DFT results

r²SCAN run on HfZr2Ni4Sb4 [I-42m] (remark: signs depend on the cell's orientation) finished: piezoelectric coefficient e14 = 0.00 C/m2, piezoelectric coefficient e36 = 0.03 C/m2